Computed values

compound & symmetry & system & method & result \\
\hline
W2Cu3Co3 & Amm2 & - & PET-OMat-S (machine-learned potential) & ΔE$_f$ 0.22 eV/atom \\
InBi & Pmmn & -1% biaxial strain in the (001) plane & RPBE+D3 & calculated band gap E$_g$ 0.00 eV \\